Calculated properties

## Sr4Nb5O15 (space group C2/m)
DFT (r2SCAN) results
incompressibility: 196 GPa

## scheelite-type hafnium germanate
DFT (r2SCAN) results
elongation of the Wulff shape: 1
equilibrium crystal shape (ECS) flatness: 1.27
area fraction of the dominant facet family in the Wulff shape: 28 %
surface energy weighted by Wulff facet area fractions: 1.516 J/m²
formation energy at a particle size of 5 nm: -2.712 eV per atom
sphericity Ψ of the equilibrium particle shape: 0.94

## LiZrCu4 (space group F-43m), (110) surface
DFT (r2SCAN) results
specific surface energy: 1.71 J/m²

## Ag16Cd7Ge8TcTe8Se24 (space group Cm)
DFT (r2SCAN) results
total magnetic moment per atom: 0.00 μ_B/atom

## antiperovskite Lu3InN, (100) surface
DFT (r2SCAN) results
H2 adsorption energy ΔE_ads in the molecular state from r2SCAN: -0.23 eV

## Hf2Ta2C3 (space group R-3m), (10-17) surface, slab: large
DFT (r2SCAN) results
meta-GGA (r2SCAN) adsorption energy for *O: -3.08 eV

## LiGaGe-type LiBeSb (space group P63mc)
HSE06+D3 results
theoretical electronic band gap: 1.25 eV

## Cu2CdSiS4 (space group Pmn21)
an optimally tuned hybrid (PBE-based) results
SR exact-exchange weight from optimal tuning: 25.5 %
position variance ⟨r²⟩ − ⟨r⟩² of the tuning Wannier function: 3.96 Å²